Computed values

Task: estimate the r2SCAN result for GdFe₂Si₂ [I4/mmm].
Answer: mean Bader atomic volume of gadolinium 16.4 Å3, mean Bader atomic volume of iron 13.3 Å3 and mean Bader atomic volume of silicon 17.9 Å3

Q: What does r2SCAN+U give for FeOF [P2₁/c]?
A: The mean Bader atomic volume of iron is 7.8 Å3, the mean Bader atomic volume of oxygen is 12.7 Å3 and the mean Bader atomic volume of fluorine is 12.4 Å3.

Task: estimate the r2SCAN result for Ni₂Pt₃ [P-1].
Answer: mean Bader atomic volume of nickel 10.2 Å3 and mean Bader atomic volume of platinum 16.0 Å3

Q: What does r2SCAN+U give for MnCrO₄ [C2/m]?
A: The mean Bader atomic volume of manganese is 9.6 Å3, the mean Bader atomic volume of chromium is 7.2 Å3 and the mean Bader atomic volume of oxygen is 15.2 Å3.